DFT results

InPbClI₂, Te(I) defect in a sheet, 8.33% Te doping by DFT (PBEsol) => work function 4.73 eV
CsZnBr₃(001) surface (C2/m), film thickness 17.4 Å by HSEsol => computed band gap 5.07 eV
GaAlB₂P₄ (Cm), P(Ga)⁰ defect, pure-element reservoirs, 32-atom supercell by r2SCAN+D3(BJ) => defect formation energy 2.18 eV
Hf₂TaS₂Se₄ (P3m1), V(Se)⁰ defect (site 4 of 4), calculated in a cell of 36 atoms by r2SCAN+D3(BJ) => density of states within about 0.4 eV of the Fermi level 0.200 states/eV per atom